First-principles data

DFT (PBEsol) predicts that BaYbFe4O7 in I-4 (remark: 4f moments left out) has a largest atomic spin magnetic moment of 3.718 μB.